When TiV3(PO4)6 in R3 is calculated with r2SCAN+U, the μ$_{0M}$ is 0.027 T.
We ran r2SCAN+U+rVV10 on monoclinic CsV(C$_2$O$_4$)$_2$·6H$_2$O in C2/m, #12 and found that its μ$_{0M}$ is 0.071 T.
We ran DFT-r2SCAN on tetragonal Au$_2$Sc$_2$Y in P4/mbm, #127 and found that its μ$_{0M}$ is 0.063 T and its degree of spin polarisation at the Fermi energy is -3 %.
When monoclinic Ru$_2$Mn$_2$Cu$_3$CaO$_{12}$ in C2/m, #12 is calculated with r2SCAN+U, the μ$_{0M}$ is 0.29 T and the degree of spin polarisation at the Fermi energy is 100 %.
When monoclinic Tl$_4$Ac$_3$Li$_2$ in C2/m, #12 is calculated with DFT-r2SCAN, the μ$_{0M}$ is 0.031 T and the degree of spin polarisation at the Fermi energy is 38 %.
We ran DFT-r2SCAN on cubic Ti$_3$Te in Pm$\bar{3}$n, #223 and found that its μ$_{0M}$ is 0.23 T and its degree of spin polarisation at the Fermi energy is -28 %.
When tetragonal BiIn$_2$Sr$_5$ in I4/mcm, #140 is calculated with DFT-r2SCAN, the μ$_{0M}$ is 0.083 T and the degree of spin polarisation at the Fermi energy is 11 %.
We ran DFT-r2SCAN on Ba4HfIr3O12 in R-3m and found that its μ$_{0M}$ is 0.034 T and its degree of spin polarisation at the Fermi energy is -37 %.
We ran DFT-r2SCAN on monoclinic In$_2$Nb$_2$Ti$_3$ in C2/m, #12 and found that its μ$_{0M}$ is 0.049 T and its degree of spin polarisation at the Fermi energy is 4 %.
When orthorhombic Pu$_2$Rb$_2$O$_7$ in Imma, #74 is calculated with DFT-r2SCAN, the μ$_{0M}$ is 0.18 T.
We ran r2SCAN+U on cubic PuKCs$_2$Br$_6$ in Fm$\bar{3}$m, #225 and found that its μ$_{0M}$ is 0.14 T.
When monoclinic Cu$_2$NaRb$_2$Cl$_6$ in C2/m, #12 is calculated with r2SCAN+U+rVV10, the μ$_{0M}$ is 0.039 T and the degree of spin polarisation at the Fermi energy is -100 %.
We ran DFT-r2SCAN on Ni8Zn2Sn in C2/m and found that its μ$_{0M}$ is 0.19 T and its degree of spin polarisation at the Fermi energy is -30 %.
We ran DFT-r2SCAN on cubic Cr$_5$GaSe$_8$ in F$\bar{4}$3m, #216 and found that its μ$_{0M}$ is 0.66 T and its degree of spin polarisation at the Fermi energy is 67 %.
When rhombohedral Co$_7$Fe$_2$Sc$_3$ in R$\bar{3}$m, #166 is calculated with DFT-r2SCAN, the μ$_{0M}$ is 1.01 T and the degree of spin polarisation at the Fermi energy is -41 %.
When rhombohedral CrTa$_3$P$_6$O$_{24}$ in R3, #146 is calculated with r2SCAN+U, the μ$_{0M}$ is 0.074 T.